DFT results

boron nitride (BN) (space group Fmm2), freestanding sheet, 1 layer by PET-OMat-S (machine-learned potential) (remark: doubtful: it includes the strain energy of another functional's geometry) => formation energy from the elements -1.33 eV/atom